Q: What does HSE06 give for ordered Ba0.125Ca0.875Sn2O5 [Fmm2, No. 42]?
A: The ΔH_f is -2.0 eV atom⁻¹.

Q: What does r2SCAN+U give for LiAg3Mn2O6 [C2/m]?
A: The ΔH_f is -1.4 eV atom⁻¹.

Task: estimate the HSE06 result for Cu2GaBS4 [I-4, No. 82].
Answer: ΔH_f -0.6 eV atom⁻¹

Q: What does r2SCAN+rVV10 give for Rb2VO3 [Cmce]?
A: The ΔH_f is -2.3 eV atom⁻¹.

Q: What does r2SCAN give for HgSnSe [C2/m, No. 12]?
A: The ΔH_f is -0.3 eV atom⁻¹.

Task: estimate the r2SCAN result for Nb3Se4 [P6_3/m, No. 176].
Answer: ΔH_f -1.0 eV atom⁻¹

Task: estimate the r2SCAN result for K6PdSn2 [R-3m, No. 166].
Answer: ΔH_f -0.2 eV atom⁻¹

Q: What does r2SCAN+U give for Ca16Cr15MoO48 [P-1, No. 2]?
A: The ΔH_f is -2.7 eV atom⁻¹.

Q: What does HSE06+D3 give for TlSnBr2F [Imm2, No. 44]?
A: The ΔH_f is -1.3 eV atom⁻¹.

Q: What does r2SCAN give for ZnGeTeO6 [P4_2nm, No. 102]?
A: The ΔH_f is -1.4 eV atom⁻¹.

Q: What does r2SCAN+rVV10 give for La3O3Se [C2/m, No. 12]?
A: The ΔH_f is -3.3 eV atom⁻¹.

Q: What does r2SCAN give for La4Mg3In [Im-3m, No. 229]?
A: The ΔH_f is -0.3 eV atom⁻¹.